Crystal, Symmetry, Functional, Remark, E_f [eV atom⁻¹], observed
Al₂GaP₂As, I4̄m2, LDA, doubtful: it includes the strain energy of another functional's geometry, -0.49, -
TaTi₂C₃, P3̄m1, r²SCAN, -, -0.99, -
HfTaC, P3m1, GGA-PBE, doubtful: it includes the strain energy of another functional's geometry, -0.63, -
WTiCSi, Pmm2, revTPSS, doubtful: it includes the strain energy of another functional's geometry, -0.22, -
W₅Ti₃, R32, r²SCAN, -, 0.08, -
C15 CaNi₂, -, GGA-PBE, -, -0.17, -
Cd₃Pb, Pm3̄m, r²SCAN, -, 0.07, -
Cs₂LiBiCl₆, Fm3̄m, WC, doubtful: it includes the strain energy of another functional's geometry, -1.66, -
MoB, P6̄m2, r²SCAN, -, 0.09, MoB (phase not stated): formation enthalpy = -21 kcal/mol (298 K)
TaMoCN, P3m1, AM05, -, -0.51, -
PdPtGe, I4̄m2, GGA-PBE, -, -0.38, -
TiWRuAl, F4̄3m, GGA-PBEsol, -, -0.16, -
AlTiCN, R3m, revTPSS, doubtful: it includes the strain energy of another functional's geometry, -0.93, -
delta-Pd₂Al₃, -, PET-OMat-S (machine-learned potential), -, -0.78, -
CaNiCl₃, Pm3̄m, r²SCAN, -, -1.41, -
MoCu₂Al, F4̄3m, AM05, doubtful: it includes the strain energy of another functional's geometry, 0.18, -
GaAl₂P₂Sb, Cm, PET-OMat-S (machine-learned potential), -, -0.38, -
YScInN₃, P3m1, LDA, doubtful: it includes the strain energy of another functional's geometry, -1.65, -
Na₄IBr₃, Pm3̄m, LDA, -, -1.71, -
SbAlP₂, P3m1, PET-OMAD-S (machine-learned potential), -, -0.02, -
GaAlSb2, C222, r²SCAN, -, 0.08, -
Zr4Al2CN, P-3m1, r²SCAN, -, -0.99, -
LuAuGe, P6₃mc, GGA-PBEsol, -, -0.81, -
WMoIrCu, Pmm2, PET-OMat-S (machine-learned potential), -, -0.02, -
InGaB₂N₄, I4̄, PW91, doubtful: it includes the strain energy of another functional's geometry, -0.62, -
BaScGeH, P6̄m2, GGA-PBEsol, -, -0.60, -
Li₃Zn₂, R3̄m, GGA-PBEsol, -, -0.16, -
Sc₂Fe, I4/mcm, GGA-PBEsol, -, -0.09, -
Sc₂BC₂, I4/mmm, AM05, -, -0.57, -
ZrTaC₂, P4/nmm, GGA-PBEsol, -, -0.82, -
layered perovskite K₂ZnF₄, -, GGA-PBEsol, -, -2.62, -
rock-salt HfC, -, RPBE, -, -1.01, "formation enthalpy = -208 kJ/mol, or -1.08 eV/atom (NaCl-type)"